Simulation summary

the gas-phase insertion Zn(CH3)2 + SiF2 → Zn(SiF2CH3)(CH3) by CCSD(T)//ωB97X-D3(BJ) (remark: the same calculation in ωB97M-V missed its lab check on activation energies; its basis overbinds saddles with such heavy atoms, so the barrier is probably too low) → enthalpy of activation at 298 K (singlet pathway, from separated reactants) -0.9 kJ mol⁻¹
AB-type thermal ALD of Ru on Ru(10-15) (A = Ru(C6H6)(chd), B = O3), doses: 10 Pa for 2 s then 100 Pa for 10 s, with 5 s purges, chd: 1,3-cyclohexadiene by a mean-field microkinetic model on optB88-vdW//rev-vdW-DF2 (worse than guessing on published processes) (remark: this model missed its lab check; every site acts as a step edge in the model; the precursor already loosens a ligand as it lands; the model has no sink for the precursor's carbon, so any that stays limits growth; no sign that the precursor is stable; saturation is unsure, as dense layers rebuild the surface; near this end, the cycles swing, perhaps falsely, and their mean is taken) → maximum ALD window temperature in a 50–400 °C scan 275 °C
NH2/Al3Sc(111), Al/Sc-terminated surface, simulation cell of 1.16 nm² in the surface plane by r2SCAN+rVV10//rev-vdW-DF2 (remark: not checked against measurements; the surface itself rearranges; at best metastable in rev-vdW-DF2) → mean energy of formation per adsorbate from NH3(g) and H2(g) at 13.8 per nm² -0.33 eV
Mo (space group Im-3m), Cd on Mo's site by RPBE (remark: the same calculation in PBEsol missed its lab check) → triply degenerate eigenvalue of the elastic dipole tensor (> 0 for dilatation of the crystal) 5.6 eV
hydroxylated HfO2 (monoclinic) (-111), 2.3 terminal + 2.3 bridging OH/nm^2, reaction O-Hf(C5H5)(NMe2)2* + O → O-Hf(C5H5)(NMe2)(NMeCH2)* + OH (hydrogen abstraction by a radical; following O-H* + HfCp(NMe2)3 → O-Hf(C5H5)(NMe2)2* + HNMe2; the grafted Hf is bonded to two O of the surface), 1.31 nm² slab cell by r2SCAN+rVV10 → zero-point energy correction to the reaction energy from the separated reactants to the separated products -0.12 eV
H2O adsorbed on Pt(111) by rev-vdW-DF2 → minimum adsorbate–surface O–Pt distance 2.37 Å, length of the O–H bond in the adsorbed state 0.98 Å
CF3COOH on amorphous Si3N4 (4.3 NH2 and 4.3 NH per nm²), coverage 0.86 per nm², reacted: split into C2O2F3 (on Si) and H (on N), 1 O-H bond opened by ωB97M-V//r2SCAN+rVV10 (remark: not checked against measurements; one small patch, and a learned potential made the glass; the surface is metastable, as it has a lower form; other products may be lower) → reactive adsorption energy relative to the gas-phase molecule (negative = exothermic) -2.55 eV
InGaZnO4 (amorphous, low density, 5.53 g/cm³), Zn atom (bonded to 4 O at 1.91 to 2.09 Å), quenched, defect-free, sample ID 2 by r2SCAN with semicore states (remark: such values missed their lab check; a learned potential made the glass) → ⁶⁷Zn C_Q 24.4 MHz
Al (space group Fm-3m, #225), [111] tensile test under a steady hydrostatic tensile preload of 2 GPa, otherwise free to deform, stress and strain zeroed after preloading by r2SCAN (remark: past the first instability in r2SCAN) → d(Al–Al) (most elongated Al–Al bond, tensile strain ε = 17.5%) 3.159 Å, d(Al–Al) (most elongated Al–Al bond, tensile strain ε = 20%) 3.207 Å, d(Al–Al) (most elongated Al–Al bond, tensile strain ε = 22.5%) 3.257 Å, d(Al–Al) (most elongated Al–Al bond, tensile strain ε = 25%) 3.306 Å, d(Al–Al) (most elongated Al–Al bond, tensile strain ε = 27.5%) 3.356 Å
4H-SiC, N(C)-H(i) pair, at a cubic (k) C lattice site, total spin moment 0 μB in the +2 charge state and 1 μB in the +1 charge state by HSE06 (remark: a lower electronic state was found; it has rearranged away from the named sites; one charge is never the lowest (negative U); the pair isn't bound at some charges; such values missed their lab check) → relaxation energy in charge state +2, from the equilibrium geometry of charge state +1 2.66 eV
amorphous Si28B24N54C8H10 cell representing SiBCN with 8 at.% H, one Kr atom, lowest-energy site in one cell, centered 2.6 Å from the nearest atom of the pristine glass, shortest contact Kr–H 2.64 Å by r2SCAN on r2SCAN+rVV10 geometries (remark: not checked against measurements; the glass is a bond-switching model) → energy of solution from the gas phase (negative if energetically favourable) 0.32 eV
gas-phase reaction Si(nPr)(OMe)3 + NH3 → Si(nPr)(NH2)(OMe)2 + MeOH by PBE0-D3(BJ) (remark: not checked against measurements; the barrier from the reactants' complex may be much higher) → ΔH‡ (298 K), one step, relative to separated reactants 109.7 kJ mol⁻¹, ΔS‡ (298 K, 1 bar), one step, relative to separated reactants -176 J/(mol K)
(111)-oriented CoSi2 with a bare surface ending in the atomic planes Si, Co, Si, C atom (bonded to 3 H and N; C-N 1.45 Å; one of 2 alike) of intact adsorbed Ta(NMe2)5, adsorption density 0.91 nm⁻² by r2SCAN ΔSCF on r2SCAN+rVV10 geometries (remark: not checked against measurements; at best metastable, as a reacted form is lower) → initial-state part of the C 1s shift (relative to C bonded to 3 H and N in gaseous Ta(NMe2)5, after adding the adsorbate-free surface's work function) 2.07 eV
AlMe2Cl on clean TiC(100), molecular adsorbate, areal density 0.82 nm⁻² by r2SCAN+rVV10 (remark: this method missed its lab check) → adsorption energy relative to ½ [AlMe2Cl]2 -1.37 eV
amorphous oxide with a metal composition of In:Ga:Zn = 1:3:2, O atom (bonded to 1 In and 2 Ga; 2.70 Å from the defect) at interstitial H (charge -1; as H on metal; nearest metals Zn at 1.8 Å, In at 1.8 Å, Ga at 2.6 Å, Zn at 2.9 Å and Zn at 3.0 Å) by HSE06 on r2SCAN geometries (remark: such values missed their lab check; a learned potential made the glass; usually not the lowest form at this charge) → nuclear quadrupole coupling constant C_Q of ¹⁷O 5.90 MHz
SiOCH, modeled as methylated amorphous SiO2 with 2.8 Si-CH3 and 1.4 OH per nm², reaction O-H* + Mo(PhEt)2 → O-Mo(PhEt)(PhEt·H)* (Mo(PhEt)2 = bis(ethylbenzene)molybdenum), 10 Pa gas pressure, 1.45 nm² cell by transition-state theory on ωB97M-V//r2SCAN+rVV10 (remark: r2SCAN+rVV10 missed its lab check on sticking probabilities; a lower path may exist; one patch of a glass that a learned potential made; the product can fall back, so it assumes a further step that takes 1 s; the saddle may be that of another motion; the slab may have a lower form) → log10(r_net / s⁻¹) per site at 150 °C, competing reactions neglected -11.1, log10(r_net / s⁻¹) per site at 250 °C, competing reactions neglected -11.0, log10(r_net / s⁻¹) per site at 350 °C, competing reactions neglected -11.7, log10(r_net / s⁻¹) per site at 450 °C, competing reactions neglected -12.2
aqueous species MnCl4²⁻, tetrahedral, sextet by ωB97M-V/SMD//B3LYP-D4 with no outer waters → Wiberg index for the manganese–chlorine bond 0.31
splitting of chemisorbed SiHBr3 into adsorbed SiBr3 and a hydrogen adatom on Si-terminated TaSi2(10-12) by optB88-vdW//rev-vdW-DF2 (remark: not checked against measurements) → ΔrE for separately adsorbed species -0.85 eV
Al(dmap)I2 adsorbed on Al-terminated θ-CuAl2(001), dmap: 1-dimethylamino-2-propoxide by rev-vdW-DF2 (remark: some starts fell apart, so it may be short-lived) → vibrational zero-point energy change accompanying adsorption 0.01 eV, sum of net atomic Bader charges over the adsorbate -0.98 e, adsorption-induced work function change at a coverage of one adsorbate per 1.83 nm² -0.64 eV, top harmonic vibrational frequency of the adsorbed species 3058 cm-1
initially bare wurtzite ZnO(10-10) with 3.0 O per 100 Å² each replaced by 2 F, reaction O(surface) + 2 HF(g) → 2 F(surface) + H2O(g), lateral cell area of 1.34 nm² by rev-vdW-DF2//r2SCAN+rVV10 (remark: not checked against measurements) → integral reaction energy at this coverage, averaged from zero coverage -1.46 eV, coverage-averaged reaction energy, 1.5 nm⁻² → this coverage -1.42 eV
fluorite-type PtAl2, crystal structure from r2SCAN by PBEsol → product of bulk resistivity and electron mean free path, ρ₀λ, for constant mean free path 8.19 ×10⁻¹⁶ Ω m²
amorphous oxide with a metal composition of In:Ga:Zn = 2:1:1, O atom (bonded to 2 In, 1 Ga and 1 Zn at 1.85 to 2.33 Å), quenched, defect-free, sample ID 5 by LAK on r2SCAN geometries (remark: such values missed their lab check; a learned potential made the glass) → nuclear quadrupole coupling constant C_Q of ¹⁷O -1.63 MHz
gaseous GeH2(iPr), name: dihydrido(isopropyl)germanium by ωB97M-V//ωB97X-D3(BJ) → Ge 4p character of the added electron's orbital in the geometry-optimised anion 66 %, Ge 4s character of the added electron's orbital in the geometry-optimised anion 17 %, H 1s character of the added electron's orbital in the geometry-optimised anion 8 %, C 2p character of the added electron's orbital in the geometry-optimised anion 7 %, r_rms of the extra electron's orbital in the relaxed anion 1.9 Å
one H atom filling a single Si vacancy in the top atomic layer of the Si-terminated (111) facet of NiSi2, H sits at the side of the vacancy, whose formation is included by BEEF-vdW on rescaled rev-vdW-DF2 geometries (remark: the same calculation in rev-vdW-DF2 missed its lab check on pure metals; metastable, as the impurity lies lower away from the site) → substitution energy (H taken from gaseous ½ H2, Si returned to solid Si) 0.96 eV, E_seg (vs. equivalent site 4.6 Å deep, negative when this site is preferred) -0.21 eV